First-principles data

GGA-PBEsol run on K2AgYI6 (space group R3) finished: lowest optical phonon at the zone centre (negative if imaginary) = 25.17 cm⁻¹, mean electronic relative permittivity = 4.422, long-wavelength refractive index (mean over directions) = 2.103, birefringence (extraordinary less ordinary index) = 0.013
r2SCAN meta-GGA run on chalcopyrite CuTlSe₂, in the CuInSe₂ lattice finished: lowest optical phonon at the zone centre (negative if imaginary) = 41.26 cm⁻¹
PET-OMat-S (machine-learned potential) run on Ca₆AgAuAl₄ (space group I4/mmm, tetragonal) finished: lowest optical phonon at the zone centre (negative if imaginary) = -40.95 cm⁻¹
rVV10 run on GeSbSe₃ (space group R-3, rhombohedral), -0.5% strain applied along the [1-100] axis finished: lowest optical phonon at the zone centre (negative if imaginary) = 34.08 cm⁻¹
GGA-PBEsol run on TiRuPtAl (space group F-43m, cubic) finished: lowest optical phonon at the zone centre (negative if imaginary) = 130.9 cm⁻¹
GGA-PBEsol run on C40 VSi2 (space group P6222), +2.4% uniaxial strain along [11-20] finished: lowest optical phonon at the zone centre (negative if imaginary) = 155.0 cm⁻¹
GGA-PBEsol run on ScIn2AlN4 (space group R-3m) finished: lowest optical phonon at the zone centre (negative if imaginary) = 93.61 cm⁻¹, mean electronic relative permittivity = 8.395, mean lattice thermal conductivity at 300 K = 6.832 W/(m K), lattice thermal conductivity across the c axis at 300 K = 7.455 W/(m K), lattice thermal conductivity along the c axis at 300 K = 5.587 W/(m K), mean lattice thermal conductivity at 300 K with a single isotope of each element = 6.837 W/(m K)
PET-OMat-S (machine-learned potential) run on ScTiCo4 (space group F-43m) finished: lowest optical phonon at the zone centre (negative if imaginary) = 126.8 cm⁻¹
DFT-LDA run on Ir₂Si (space group I4/mmm, tetragonal), in the Pt₂Si lattice finished: lowest optical phonon at the zone centre (negative if imaginary) = 108.2 cm⁻¹
HSE06+D3(BJ) run on BiAsTe (space group C2/m, monoclinic), at a pressure of 1 GPa finished: lowest optical phonon at the zone centre (negative if imaginary) = -58.58 cm⁻¹
PET-OMat-S (machine-learned potential) run on YGdAl₄ (space group F-43m, cubic) finished: lowest optical phonon at the zone centre (negative if imaginary) = 127.1 cm⁻¹
GGA-PBEsol run on GaScIn2N4 (space group Cm), -1% biaxial strain in the (100) plane finished: lowest optical phonon at the zone centre (negative if imaginary) = 114.4 cm⁻¹
SevenNet-0 (machine-learned potential) run on Co2Fe (space group C2/c) finished: lowest optical phonon at the zone centre (negative if imaginary) = 107.6 cm⁻¹
HSE06 hybrid DFT run on YNaSSe (space group Cmm2, orthorhombic), in the YAgSSe lattice finished: lowest optical phonon at the zone centre (negative if imaginary) = -59.05 cm⁻¹
r2SCAN+D3(BJ)-ATM run on LiNbO3-type zinc metatitanate, -1.5% strain applied along the [0001] axis finished: lowest optical phonon at the zone centre (negative if imaginary) = 129.2 cm⁻¹, mean electronic relative permittivity = 5.587, long-wavelength refractive index (mean over directions) = 2.364, birefringence (extraordinary less ordinary index) = -0.150
rVV10 run on antimony tetroxide (SbO₂) (space group C2/m, monoclinic) finished: lowest optical phonon at the zone centre (negative if imaginary) = -27.85 cm⁻¹
SevenNet-l3i5 (machine-learned potential) run on GaAl₃Sb₃As (space group Pmm2, orthorhombic), biaxial ε_∥ = +0.75%, (100) plane finished: lowest optical phonon at the zone centre (negative if imaginary) = 57.27 cm⁻¹
r2SCAN+D3(BJ) run on Bi₂STeBr₂ (space group P3m1, trigonal) finished: lowest optical phonon at the zone centre (negative if imaginary) = 18.09 cm⁻¹
r2SCAN meta-GGA run on delta′-NbN (space group P63/mmc), +1% biaxial strain in the (11-20) plane finished: lowest optical phonon at the zone centre (negative if imaginary) = 166.9 cm⁻¹
r2SCAN meta-GGA run on potassium peroxide (KO) (space group C2/m, monoclinic) finished: lowest optical phonon at the zone centre (negative if imaginary) = 52.30 cm⁻¹, mean electronic relative permittivity = 2.442, long-wavelength refractive index (mean over directions) = 1.563
PET-OMat-S (machine-learned potential) run on XA-type Fe₂CoSi, biaxial ε_∥ = +1.5%, (001) plane finished: lowest optical phonon at the zone centre (negative if imaginary) = 244.5 cm⁻¹
HSE06 hybrid DFT run on ThCdNAs (space group R-3m, rhombohedral) finished: lowest optical phonon at the zone centre (negative if imaginary) = 64.41 cm⁻¹
r2SCAN meta-GGA run on CsZnBiBr₆ (space group P312, trigonal), in the CsCdBiBr₆ lattice finished: lowest optical phonon at the zone centre (negative if imaginary) = 25.62 cm⁻¹, mean electronic relative permittivity = 3.216, long-wavelength refractive index (mean over directions) = 1.793, birefringence (extraordinary less ordinary index) = -0.242
GGA-PBEsol run on Y₂Sc₂O (space group P4/mmm, tetragonal) finished: lowest optical phonon at the zone centre (negative if imaginary) = 128.6 cm⁻¹, resistivity from phonons at 300 K (in the basal plane) = 46.71 μΩ cm, resistivity from phonons at 300 K (along c) = 40.58 μΩ cm, electron-phonon coupling constant λ = 0.473, electrons' mean free path at 300 K = 3.154 nm
r2SCAN+rVV10 run on W₂SeS₂Te (space group Cm, monoclinic), ε = +1% along [001], all other strain components zero finished: lowest optical phonon at the zone centre (negative if imaginary) = 19.82 cm⁻¹
GGA-PBEsol run on zinc germanate (Zn₂GeO₄) (space group Imma, orthorhombic), in the Zn₂SiO₄ lattice finished: lowest optical phonon at the zone centre (negative if imaginary) = 95.34 cm⁻¹, mean electronic relative permittivity = 4.500, long-wavelength refractive index (mean over directions) = 2.121; vs measured: unstrained Zn2GeO4 (R-3): refractive index = 1.769 (at 589 nm, middle principal value)
DFT-LDA run on TiMnRhGe (space group F-43m, cubic), biaxial ε_∥ = -1.6%, (001) plane finished: lowest optical phonon at the zone centre (negative if imaginary) = 222.2 cm⁻¹
r2SCAN meta-GGA run on SrZnAs (space group C2/m, monoclinic) finished: lowest optical phonon at the zone centre (negative if imaginary) = 89.78 cm⁻¹
HSE06 hybrid DFT run on NiAgIn₄ (space group P4/mmm, tetragonal) finished: lowest optical phonon at the zone centre (negative if imaginary) = 70.62 cm⁻¹
MACE-MPA-0 (machine-learned potential) run on hafnium digermanide (HfGe₂) (space group Cmcm, orthorhombic) finished: lowest optical phonon at the zone centre (negative if imaginary) = 76.29 cm⁻¹
r2SCAN meta-GGA run on Zn₃Se₂Te (space group Imm2, orthorhombic), biaxial ε_∥ = +1.5%, (001) plane finished: lowest optical phonon at the zone centre (negative if imaginary) = 62.74 cm⁻¹, mean electronic relative permittivity = 6.972, long-wavelength refractive index (mean over directions) = 2.640
r2SCAN meta-GGA run on Zr3Ga5 (space group Pmmm) finished: lowest optical phonon at the zone centre (negative if imaginary) = 84.91 cm⁻¹